{"formula": "low-density amorphous InGaZnO4 (5.53 g/cm³)", "case": "Ga atom (bonded to 4 O; 3.59 Å from the defect) at an O vacancy (charge 0; the missing O was bonded to 1 In, 1 Ga and 2 Zn; nearest metals Ga at 1.6 Å, Zn at 1.8 Å, In at 2.2 Å, Zn at 2.6 Å and Ga at 3.5 Å)", "xc": "HSE06 on r2SCAN geometries", "remark": "such values missed their lab check; a learned potential made the glass", "⁷¹Ga QCC (C_Q) [MHz]": 14.5}
{"formula": "amorphous ternary oxide containing gallium and zinc in a mole ratio of 5 to 1", "case": "Ga atom (bonded to 4 O; 3.93 Å from the defect) at an O vacancy (charge 0; the missing O was bonded to 3 Ga; nearest metals Ga at 1.6 Å, Ga at 1.6 Å, Ga at 2.3 Å, Ga at 3.3 Å and Ga at 3.7 Å)", "xc": "LAK on r2SCAN geometries", "remark": "such values missed their lab check; a learned potential made the glass", "⁷¹Ga QCC (C_Q) [MHz]": 16.3}
{"formula": "Ga2O3 (amorphous)", "case": "Ga atom (bonded to 5 O; 3.06 Å from the defect) at interstitial H (charge +1; as a hydroxyl; nearest metals Ga at 2.3 Å, Ga at 2.4 Å, Ga at 2.5 Å, Ga at 2.7 Å and Ga at 3.1 Å)", "xc": "r2SCAN meta-GGA", "remark": "such values missed their lab check; a learned potential made the glass", "⁷¹Ga QCC (C_Q) [MHz]": -18.6, "EFG asymmetry parameter η": 0.38}
{"formula": "amorphous indium gallium zinc oxide with an atomic ratio of In:Ga:Zn = 1:4:1", "case": "Ga atom (neighbours O at 1.82, 1.87 and 1.94 Å; H at 1.56 Å; nearest metal Zn at 3.02 Å; 1.56 Å from the defect) at an O vacancy holding two H (charge +2; as one H on metal and a hydroxyl; the missing O was bonded to 3 Ga; nearest metals Ga at 1.8 Å, Ga at 2.4 Å, Ga at 2.8 Å, Ga at 2.9 Å and Ga at 3.1 Å)", "xc": "LAK on r2SCAN geometries", "remark": "such values missed their lab check; a learned potential made the glass; the sign means little, as η is near 1", "⁷¹Ga QCC (C_Q) [MHz]": -25.5, "EFG asymmetry parameter η": 0.97}